DFT results

| Crystal | Space group | Case | Method | Remark | Net spin moment of the cell [μB] | Largest spin moment on one atom [μB] |
|---|---|---|---|---|---|---|
| KNbO3 | P4mm | neutral K vacancy, 30-atom cell | DFT (PBEsol) | doubtful | 0.476 | 0.039 |